Calculated properties

## transition state of the gas-phase protolysis Ni(dmap)2 + CH3OH → Ni(CH3O)(dmap) + Hdmap, triplet path; Hdmap: 1-dimethylamino-2-propanol, dmap: 1-dimethylamino-2-propoxide
ωB97X-V results
abs(ν_imag): 667 cm^-1
Hirshfeld charge of the first reactant fragment: 0.09 e
total spin population on the atoms of the first reactant: 1.95

## Sn-substituted GaN (P63mc, N-site dopant fraction 1.39%, dopant density 6.1×10²⁰ cm⁻³), regularly spaced neutral dopants, constrained to the pristine r2SCAN cell, no SO coupling
LAK on r2SCAN geometries results
remark: not checked against measurements
computed mean energy of the lowest minority-spin Sn p level in the gap (above the valence band edge): 1.38 eV
computed bottom of the lowest minority-spin Sn p level in the gap (above the valence band edge): 1.35 eV
computed top of the lowest minority-spin Sn p level in the gap (above the valence band edge): 1.40 eV
filling of the lowest minority-spin Sn p level in the gap: 100 %
share on Sn of the lowest minority-spin Sn p level in the gap: 35 %

## zinc-blende cadmium monosulfide, Au interstitial (Au(i)), optimal growth conditions for doping, Au at 0 eV on a chemical-potential scale where the pure element is 0
r2SCAN with HSE06 band edges results
remark: a lower state may be missing; not checked against measurements
formation energy at the VBM for charge state +1: -0.02 eV
midgap formation energy: 1.03 eV

## reaction ScBr* + H* → Sc* + HBr* on Sc/Si-terminated ScSi(010) (axes c < a < b)
rev-vdW-DF2 results
remark: this method puts whole depositions too far uphill
surface reaction energy ΔE, each adsorbate in its own cell: 3.07 eV

## gas-phase ligand-exchange reaction RuOF4 + Al(C2H5)3 → RuO(C2H5)F3 + Al(C2H5)2F
ωB97X-D3(BJ) (ωB97X-V for some structures) results
S(TS) − S(separated reactants) at 298 K and 1 bar on the singlet spin surface: -186.5 J/(mol K)
zero-point energy correction to the activation enthalpy from separated reactants (singlet pathway): 2.1 kJ mol⁻¹

## aminated monoclinic HfO2(001), with 3.8 bridging NH2 and 3.8 bridging OH per nm², intact adsorbed pyridine, coverage 0.95 per nm²
r2SCAN on r2SCAN+rVV10 geometries results
remark: the surface is metastable, as it has a lower form
adsorption-induced vacuum level shift ΔE_vac (relative to the surface without adsorbate): -0.92 eV

## amorphous MgSiO3, reaction Si-O + HBr → Si-Br + H-O of one molecule with one Si-O bond, at one 1.73 Å bond picked as typical, with the attacked Si bonded to 4 O, and the leaving O to 2 Si and 1 Mg at angles of 120° and 132° to the bond
r2SCAN+rVV10 results
remark: this method missed its lab check on reaction energies; a learned potential made the glass; other bonds change too; the search is unsure in glasses with a metal; the molecule falls apart with no barrier
free energy change of the reaction at 25 °C with every gaseous species at 1 bar: 2.01 eV
free energy change of the reaction at 400 °C with every gaseous species at 1 bar: 2.62 eV
free energy change of the reaction at 900 °C with every gaseous species at 1 bar: 3.40 eV

## the reaction SiH3SiH2SiH2* → SiH2SiH2* + SiH3* on Ni/Si-terminated NiSi(010) (axes b < a < c)
optB88-vdW//rev-vdW-DF2 results
remark: not checked against measurements; an adsorbate has partly split; a pose with a barely broken bond is lower
surface reaction energy ΔE, each adsorbate in its own cell: -0.32 eV

## breakdown of CF3C(O)CC(CF3)O already adsorbed on iridium (100) into CC(CF3)O* and CF3CO*
rev-vdW-DF2 results
remark: this method missed its lab check
forward activation barrier from the adsorbed reactant: 0.98 eV

## the first intermediate in the aqueous cleavage of the Ti-O bond of Ti(OH)F2-OTi(OH)3 (a cluster model of TiO2) by HF with H3O⁺, 3 further explicit waters, etchant at 1 mol/L, its parts already together, a path on which the metal first binds the new group; at this point: with the bond whole and a new group other than water on the metal
B3LYP-D4/C-PCM results
distance between the central Ti and the leaving O: 1.871 angstrom

## w-aluminium nitride, Hf–Li defect pair (Hf(Al)–Li(Al)), charge +1, spin 1, about Cs symmetry, nucleus: Al with 4 N at 1.87 to 1.89 Å, 1.89 Å from the atom with the most spin, mean of 2 alike, the higher in isotropic coupling's size of 2 such
PBEsol on HSE06 geometries results
remark: the isotropic part lacks core polarization
²⁷Al Fermi contact coupling A_iso: -11.3 MHz
²⁷Al anisotropic hyperfine constant b (A∥ = a + 2b): 0.41 MHz

## S diffusion along the coincidence interface of Mo(001) with TiN(001), lattices matched 8:9 by surface cells, in-plane rotation 45°, TiN lattice strained to fit by -0.7% and -0.7%
DFT-PBEsol results
remark: the same calculation in r2SCAN missed its lab check; an idealized interface
segregation energy, E_seg, with respect to the most stable bulk site in Mo (negative for attraction): -2.38 eV

## amorphous In-Ga-O with In:Ga = 1:2, Ga atom (bonded to 5 O and 1 H; to 5 O without the defect; 2.10 Å from the defect) at an O vacancy with two H 3.5 and 4.1 Å away (charge 0; as two H on metals; the missing O was bonded to 1 In and 2 Ga; the metals nearest to the vacant site are Ga at 2.0 Å, In at 2.0 Å, Ga at 2.3 Å, In at 3.0 Å and In at 3.5 Å)
HSE06 on r2SCAN geometries results
remark: such values missed their lab check; a learned potential made the glass
⁷¹Ga C_Q: -22.1 MHz

## titanium disilicide (space group Cmcm), Hf solute, chemical-potential range limited by precipitation of the pure elements or by vacancies forming spontaneously, without other compounds as competing phases
DFT-r2SCAN results
remark: this method missed its lab check
Ti-rich equilibrium activation enthalpy of diffusion via V_Ti, with its most stable site as the zero of energy: 8.30 eV
activation energy for Ti-vacancy-mediated diffusion at equilibrium under Si-rich conditions, referenced to the most stable site: 6.88 eV

## α-cristobalite SiO2(101) with 4.9 OCH3 per nm², Hf atom (bonded to 4 Cl, and to 2 O of the surface) of intact adsorbed HfCl4, coverage 0.61 per nm²
r2SCAN ΔSCF on r2SCAN+rVV10 geometries results
remark: its lab check passed, but had no case like this; its calibration, in a metal, may not carry over; less sure for a transition metal in a compound
Hf 4f7/2 BE (vs. E_vac of the adsorbate-free surface, one-point calibration to experiment): 22.03 eV

## H elimination from adsorbed Si2H6 to adsorbed SiH3SiH2 on Si-terminated PtSi(011) (lattice axes b < a < c) carrying 6.3 Cl/nm², cell cross-section 1.58 nm^2
harmonic transition-state theory on RPBE//rev-vdW-DF2 results
base-10 logarithm of the reaction probability per incident gas molecule at 300 °C, if not blocked by the layer: -17.6

## HfZrO4 (space group Pc), F on O's site next to Sr on Hf's site, polar orthorhombic phase, Hf and Zr in alternate (001) planes, charge 0, spin 1/2, on the O site with 2 Hf and 1 Zr at a mean 2.11 Å, about C1 symmetry, nucleus: Hf with 7 O at 2.01 to 2.25 Å, 2.19 Å from the atom with the most spin
DFT-HSE06 results
remark: this charge is never the stable one; the defect's images may have set the spin's place; the isotropic part lacks core polarization
isotropic hyperfine coupling constant of ¹⁷⁷Hf: -24.2 MHz
¹⁷⁷Hf dipolar HFC A_dip (A∥ = A_iso + 2A_dip): -0.77 MHz

## amorphous In-Ga-Zn-O (In:Ga:Zn = 3:1:2), O atom (bonded to 1 In, 1 Ga and 1 Zn; 3.06 Å from the defect) at an O vacancy with one H 2.1 Å away (charge -1; as H on metal; the missing O was bonded to 3 In; the metals nearest to the vacant site are In at 1.8 Å, In at 2.1 Å, In at 2.5 Å, In at 3.7 Å and In at 3.7 Å)
LAK on r2SCAN geometries results
remark: such values missed their lab check; a learned potential made the glass; the structure isn't a minimum in HSE06; it may ionize in a larger cell; metals trap two of the electrons, and in HSE06 such forms are almost never as stable as charge +1
nuclear quadrupole coupling constant C_Q of ¹⁷O: -4.29 MHz

## polar orthorhombic (Pca21) ZrO2 with Si on 3.12% of the cation sites and Ce on 3.12% of the cation sites, stress-free, one quasi-random Zr30SiCeO64 cell, uniform polarization reversal with the polar and spacer layers swapping roles
r2SCAN+rVV10 results
average relative displacement of anions and cations on polarization reversal: 0.502 angstrom
effective charge per anion over the polarization reversal path: -1.95 e

## clean (100) facet of the cubic polymorph of TaN (distorted structure), O atom (bonded to 2 O) of intact adsorbed O3, θ = 0.65 nm⁻²
r2SCAN+rVV10 results
remark: the thin slab distorts; the surface is metastable, as it has a lower form; at best metastable, as a reacted form is lower
d_O-O: 1.45 angstrom
z coordinate relative to the highest non-hydrogen atom of the slab without adsorbate: 2.2 angstrom

## the reaction SiH2I2* → SiHI2* + H* on Si-terminated NiSi2(111) precovered with 5.2 CH2CHCH2 per nm², 1.15 nm² cell
harmonic transition-state theory on rev-vdW-DF2 results
remark: this method missed its lab check on clean surfaces' barriers; the surface itself rearranges; the layer has a lower arrangement that the search missed; the search may have missed a lower arrangement of the layer; the barrier may be too low, as DFT didn't follow the whole path
log10 kf(200 °C) in s⁻¹: 1.1
log10 kf(300 °C) in s⁻¹: 3.2
log10 kf(400 °C) in s⁻¹: 4.6

## bare Si(100), with buckled dimers (p(2×2)), C atom (in C4H13N2Si; bonded to 3 H and N; C-N 1.45 Å) of reacted SiH(NMe2)3 (split into C4H13N2Si (on Si) and C2H6N (on Si)), coverage 0.85 per nm²
HSE06 ΔSCF on r2SCAN+rVV10 geometries results
remark: not checked against measurements; other products may be lower
C 1s BE shift relative to C coordinated to 3 H and one N in tris(dimethylamino)silane (TDMAS) vapor: -0.15 eV

## tantalum(IV) carbide (space group Fm-3m), freestanding (100) thin film (t = 0.45 nm), 2 atomic layers thick, [011] transport direction, T = 300 K
RPBE on rescaled r2SCAN geometries results
remark: not checked against measurements
G_ball/W: 6.14 G₀/nm
ballistic conductance per unit cross-sectional area: 1.06 ×10¹⁵ S/m²
ballistic conductance per unit area relative to bulk: 1.00
fraction of bulk conductivity at the same constant scattering time: 0.809

## Li on Ni's site in amorphous Ni55W45, mean over sites
DFT-r2SCAN results
remark: not checked against measurements; a learned potential made the glass
E_sub (vs. bulk Li and bulk Ni): 0.86 eV

## ZrO2(-111) (monoclinic, clean surface), I atom (in I3Ti; bonded to Ti) of reacted TiI4 (split into I3Ti (on O and Zr) and I (on Zr)), θ = 0.75 nm⁻²
PBEsol ΔSCF on r2SCAN+rVV10 geometries results
remark: not checked against measurements; other products may be lower
core-level I 3d5/2 binding-energy shift (relative to I bonded to Ti in gaseous titanium tetraiodide): -2.17 eV

## the aqueous equilibrium [Sn(H3SiO4)(H2O)4]⁺ ⇌ [Sn(H3SiO4)(OH)(H2O)2] + H2O + H⁺, ligand, in any protonation state: silicate
ωB97M-V/C-PCM//B3LYP-D4 with no outer waters and a literature proton hydration energy results
remark: the same calculation in ωB97M-V/SMD missed its lab check
pKa value at 25 °C: -2.1

## w-Al0.67Sc0.33N(0001) capacitor (W(110) electrodes, shorted, V = 0), 8 cation planes thick, ordered alloy with zigzag chains of the rarer cation, bcc W strained to fit the film, abrupt single-domain model, with 1 N added for each outermost cation at its top interface, polarized away from the top interface
LDA on r2SCAN+rVV10 geometries results
remark: not checked against measurements; an electrode reconstructed
normal component of the electric field within the film (negative if directed against the polarisation): -5.6 MV/cm

## initially bare hexagonal La2O3(0001) after adsorption of 5.8 HBr per nm², 1.20 nm^2 surface supercell
r2SCAN+rVV10 results
remark: a rebuilt layer, which a real surface needn't reach
valence-band maximum (VBM) of the upper half-slab on the absolute vacuum scale: -7.18 eV
E_LUMO − E_vac for the upper half of the slab: -3.33 eV

## amorphous In-Zn oxide (In:Zn = 1:2), O atom (neighbours Zn at 1.86 Å (which has 3 O), Zn at 1.90 Å (4 O), Zn at 1.94 Å (4 O); 3.28 Å from the defect) at an O vacancy (charge 0; the missing O was bonded to 1 In and 3 Zn; nearest metals In at 1.3 Å, Zn at 1.7 Å, Zn at 2.4 Å, Zn at 2.6 Å and Zn at 3.5 Å)
r2SCAN with half a core hole results
remark: such values missed their lab check; a learned potential made the glass
defect-induced shift of the same atom's O K-edge onset: -0.94 eV
shift in the center of gravity of the O K-edge absorption relative to the same atom without the defect: 0.33 eV

## aqueous cleavage of the Ge-N bond of Ge(OH)3-NHGeH3 (a cluster model of germanium oxynitride) by water, neat H₂O, associative path, 3 added explicit H₂O
ωB97M-V/C-PCM//B3LYP-D4 results
remark: this method missed its lab check; the change with temperature is unreliable
log10(k_Eyring/s⁻¹) per bond at 80 °C in pure water: 2.9
log10(k_Eyring/s⁻¹) per bond at 160 °C in pure water: 2.9

## amorphous In-Ga-Zn-O (In:Ga:Zn = 3:2:1), O atom (bonded to 1 In and 2 Ga; to 1 In and 3 Ga without the defect; 3.15 Å from the defect) at interstitial H (charge +1; as a hydroxyl; nearest metals Zn at 2.4 Å, In at 2.6 Å, Zn at 2.8 Å, Ga at 3.2 Å and Ga at 3.4 Å)
DFT-r2SCAN results
remark: not checked against measurements; a learned potential made the glass; without the cell's charged background, about 0.2 eV higher per unit of positive charge; with the core hole its sign may differ
O 1s XPS binding energy shift (initial-state approximation) referenced to the mean of all O sites in the defect-free film: 0.58 eV
ΔEB(O 1s, initial state) with respect to the same site in the defect-free cell: 0.00 eV

## MgZn3Se4 (space group P-43m), W interstitial (W(i)), chemically ordered alloy, elemental reservoirs (Δμi = 0 for all species)
DFT-HSE06 results
remark: a lower state may be missing; a hybrid suits this metal reservoir poorly; not checked against measurements
midgap formation energy: 4.93 eV
most stable charge state with the Fermi level at midgap: 2 e
formation energy at the VBM for charge state +3: 1.35 eV
formation energy at the VBM for charge state +2: 2.29 eV
formation energy at the VBM for charge state +1: 4.01 eV
formation energy at the VBM for charge state 0: 6.42 eV